At the HSE06 on r2SCAN geometries level, an H atom (of a hydroxyl; nearest O at 0.974 and 1.96 Å; its O has Ga at 2.00 Å (which has 5 O), In at 2.16 Å (5 O)) at interstitial H (charge -1; as a hydroxyl; nearest metals Ga at 2.5 Å, Ga at 2.7 Å, In at 2.7 Å, Ga at 3.3 Å and Zn at 3.3 Å) in a-InGaZnO4 (low density, 5.24 g/cc) (remark: such values missed their lab check, which had only other elements; a learned potential made the glass; metals trap two of the electrons, and in HSE06 such forms are almost never as stable as charge +1; includes a lasting rearrangement of the glass) shows a quadrupole coupling C_Q of ²H of 0.266 MHz and a field-gradient asymmetry η of 0.06.